DFT results

Cs2K2OsO4 (C2/m, monoclinic), (010) face, thickness t = 6.4 Å
functional: AM05
remark: doubtful
calculated band gap: 0.53 eV

Ba2ThAg2Se5 (C2/m, monoclinic), (100) face, thickness t = 19.0 Å
functional: vdW-DF2
ionization potential: 4.60 eV

Co5Ga3Sn2 (P2_1/m, monoclinic), Sn_{i}^{0} defect, 40-atom simulation cell, with respect to the elemental phases
functional: r²SCAN+rVV10
remark: doubtful: a label or description may not fit the structure that was computed
energy of formation: 1.56 eV

FeRhPdZn (F-43m), (110) surface, 4.2 Å film
functional: PBEsol
vacuum work function: 4.81 eV

Pt2Pd8Bi (C2/m), (100) surface, 20.7 Å film
functional: HSEsol
remark: doubtful: it includes the strain energy of another functional's geometry
surface formation energy: 2.13 J/m^2

W5Mo (P4/mmm, tetragonal), vanadium at the W position (site 3 of 3), 1-in-20 replacement
functional: HISS
average DOS within approximately ±0.4 eV of the Fermi level: 0.290 states/eV per atom

HfTa3Ge2 (Fmm2, orthorhombic)
functional: PBEsol
cell volume per atom: 17.0 Å3/atom

ordered MoSe0.5Te1.5 (Pm, monoclinic), free-standing 2D crystal, number of layers: 3
functional: optB86b-vdW
remark: doubtful
vacuum work function: 4.58 eV

Sr4RuFeO8 (Cmmm, orthorhombic)
functional: r²SCAN
average DOS within approximately ±0.4 eV of the Fermi level: 0.098 states/eV per atom
spin polarization P close to the Fermi level: 52.27 %
highest spin moment of any atom: 3.887 Bohr magnetons

Ca2HfIr3 (P63/mmc), (10-10) surface, 14.7 Å film
functional: vdW-DF-C09
remark: doubtful
average DOS within approximately ±0.2 eV of the Fermi level: 0.652 states/eV per atom

Ta4MoS3Se7 (R3m, rhombohedral), V_{Se}^{0} defect (site 6 of 7), 45-atom simulation cell, with respect to the elemental phases
functional: rVV10
energy of formation: 2.54 eV

Ga2AlAs3 (C2221), In substituting for Ga (site 1 of 2), 1 in 8
functional: HSE06
calculated widest DOS gap near the Fermi level EF: 1.699 eV
calculated electronic gap between occupied and empty levels: 1.699 eV

LaCr6S8 (R-3, rhombohedral), Cl_{S} defect (3-fold site), 1-in-16 replacement
functional: revTPSS
average DOS within approximately ±0.4 eV of the Fermi level: 0.397 states/eV per atom

Sn2Se3Te (Pm), Ge substituting for Sn (next to 5 Se and 1 Te), 1 in 8
functional: r²SCAN+D3(BJ)
substitution energy: 1.00 eV

Ti4VPd3 (P4/mmm, tetragonal), v_{Ti}^{0} defect (next to 8 Pd and 4 Ti), 32 atoms per supercell
functional: PBEsol
remark: doubtful
total spin moment ms of the cell: 0.583 Bohr magnetons
highest spin moment of any atom: 0.149 Bohr magnetons

InAl5P2Sb4 (Cm, monoclinic), Ga_{Al} defect (site 2 of 5), 20% Ga-doped
functional: HSE06
calculated widest DOS gap near the Fermi level EF: 0.569 eV
calculated electronic gap between occupied and empty levels: 0.569 eV

HfZr2NbN4 (P2/m), O substituting for N (next to 2 Hf, 1 Nb and 3 Zr), 1 in 16
functional: SevenNet-0 (machine-learned potential)
substitution energy: -1.26 eV

GdNiAl (P-62m, hexagonal)
functional: r²SCAN
cell volume per atom: 18.3 Å3/atom

CrN (I4/m)
functional: r²SCAN
ΔHf: -0.41 eV atom⁻¹
measured: CrN (Fm-3m): formation enthalpy -29.8 kcal/mol, or -0.646 eV/atom (298 K)

ordered PtSe1.4Te0.6 (Cm, monoclinic)
functional: r²SCAN+D3(BJ)
ΔHf: -0.42 eV atom⁻¹

Mo2Pd3 (I4/mmm, tetragonal), (001) face, thickness t = 9.9 Å
functional: MEAM (force field)
surface formation energy: 1.46 J/m^2

ordered Hf0.25Zr0.75SeH2 (R3m, rhombohedral)
functional: HSE06
ΔHf: -0.91 eV atom⁻¹

YAu4 (C2/m, monoclinic), (100) face, thickness t = 10.0 Å
functional: PBEsol
vacuum work function: 4.56 eV

FrNiBr3 (P63/mmc), neutral Fr vacancy, 30-atom cell
functional: PBEsol
total spin moment ms of the cell: 11 Bohr magnetons
highest spin moment of any atom: 1.248 Bohr magnetons

Cu2InSb (Pmc21)
functional: HSE06
cell volume per atom: 18.8 Å3/atom

Sr2BaCd3Pb2Te8 (C2/m)
functional: r²SCAN+rVV10
remark: doubtful: it includes the strain energy of another functional's geometry
mixing energy relative to SrBa2PbTe4 and SrCd2PbTe4 in the P2/m structure: 44.49 meV per atom

Ag2PbBr4 (C2/m, monoclinic), (010) face, thickness t = 11.2 Å
functional: PBEsol
E_vac − E_CBM: 3.93 eV

Sc5S2 (C2/c, monoclinic), (001) face, thickness t = 12.4 Å
functional: MACE-MPA-0 (machine-learned potential)
surface formation energy: 1.13 J/m^2

MgMnAu2 (P4/mmm, tetragonal), (110) face, thickness t = 11.3 Å
functional: HSE06
calculated band gap: 0.00 eV

Mo2CoNi (I4/mmm), neutral Mo-on-Co antisite, 32-atom cell, from the pure elements
functional: PBEsol
energy of formation: 0.84 eV

InAl2B3N6 (Cm, monoclinic), B_{i}^{0} defect, 36-atom simulation cell, with respect to the elemental phases
functional: SevenNet-0 (machine-learned potential)
energy of formation: -0.39 eV

ScMo2Al2In2 (Imm2)
functional: MACE-MPA-0 (machine-learned potential)
shear modulus (VRH average): 53.65 GPa
Young's modulus (Voigt–Reuss–Hill average): 141.6 GPa
highest Γ-point phonon frequency of the simulation cell: 256.3 cm-1
mixing energy relative to ScMo2Al4 and ScMo2In4 in the I4/mmm structure: 33.89 meV per atom
Poisson's ratio (Voigt–Reuss–Hill average): 0.319
longitudinal wave speed cL in a polycrystal: 5.508 km/s